DFT results

With PBEsol, we obtain for Al3LaO9Y2 (Cm, No. 8) (remark: doubtful) a hole effective mass mh* harmonically averaged over directions of 4.342 m_0.
With LDA, we obtain for Bi4LiNb3O14 (C2/c, No. 15) (+1.5% shear strain between [001] and [010]) a hole effective mass mh* harmonically averaged over directions of 1.271 m_0.